Computed values

Q: What does r2SCAN+rVV10 give for amorphous Si–C–N–H (49 at.% Si, 23 at.% C, 19 at.% N and 9 at.% H, density 2.643 g/cm³) (remark: a learned potential made the glass; this method failed its lab check; its conductivities tend to be low)?
A: The Allen-Feldman thermal conductivity at 300 K is 1.10 W m-1 K-1 and the Dth at 300 K is 0.551 mm²/s.

Q: What does r2SCAN+rVV10 give for amorphous Zn74Mg15Zr11 oxide (remark: a learned potential made the glass; this method failed its lab check; its conductivities tend to be low)?
A: The Allen-Feldman thermal conductivity at 300 K is 0.825 W m-1 K-1 and the Dth at 300 K is 0.306 mm²/s.